The band of the O-H stretch of weakly hydrogen-bonded OH bonded to Si (the lower in wavenumber of 2 such; one mode per cell) at the reacting site before the step In-O-H* + HfCl4 → In-O-HfCl3* + HCl (earlier: InMe3 binds at O-H and loses Me as CH4, then H2O replaces the grafted group's Me with OH, releasing CH4 (twice)) on SiO2(101) (α-cristobalite, 4.9 single silanols/nm²) (1.6 nm² cell) was studied in rev-vdW-DF2 (remark: not checked against measurements), where its out-of-plane IR intensity per cell equals 15 km/mol.